When Mg₂Cd₄AlGa in Amm2 (periodic 1/1 multilayer) is calculated with SG4 (remark: doubtful: the cells may differ in a second way, such as a distortion that only some of them made, so their differences needn't come from the stated change), the DOS within ~0.4 eV of E_F is 0.315 states/eV per atom.
When Cs₂NiRhS₄ in P2/m (periodic 1/1 multilayer) is calculated with SOGGA, the DOS within ~0.4 eV of E_F is 0.362 states/eV per atom, the spin polarisation of the electronic states near the Fermi level is 40.03 % and the max. atomic spin moment m_s is 0.638 μB.
We ran WC on NbAu₄Ag in P4/mmm and found that its DOS within ~0.4 eV of E_F is 0.480 states/eV per atom.
We ran AM05 on Ir2GaSn in P-6m2 and found that its DOS within ~0.4 eV of E_F is 0.488 states/eV per atom.
When Na₂NiCuAs₂ in P6̄m2 is calculated with hybrid DFT (HSE06), the DOS within ~0.4 eV of E_F is 0.485 states/eV per atom, the Voigt–Reuss–Hill shear modulus is 18.69 GPa, the isotropic Young's modulus in the Voigt–Reuss–Hill (VRH) scheme is 49.56 GPa, the C11 is 120.4 GPa, the C12 is 86.03 GPa and the C13 is 20.17 GPa.
We ran DFT (LDA) on Sr2CdSi in Amm2 and found that its DOS within ~0.4 eV of E_F is 0.734 states/eV per atom.
We ran DFT (LDA) on BaCaPt4Bi2Sb2 in Pm (1 + 1 superlattice) and found that its DOS within ~0.4 eV of E_F is 0.500 states/eV per atom.
We ran v2-sregTM on Sc2RuCu in Fm-3m and found that its DOS within ~0.4 eV of E_F is 0.542 states/eV per atom.
We ran HISS on TaFe₄Zn in F4̄3m and found that its DOS within ~0.4 eV of E_F is 0.486 states/eV per atom, its spin polarisation of the electronic states near the Fermi level is -38.99 % and its max. atomic spin moment m_s is 2.781 μB.
We ran DFT (r2SCAN) on Hf₂OsIn₃ in P6₃/mmc and found that its DOS within ~0.4 eV of E_F is 0.610 states/eV per atom.
When Ti₂Cr in I4/mmm is calculated with v2-sregTM, the DOS within ~0.4 eV of E_F is 1.599 states/eV per atom.
We ran DFT-PBEsol on BaCa2Zn2CdIn in R3m (1 + 1 superlattice) and found that its DOS within ~0.4 eV of E_F is 0.682 states/eV per atom.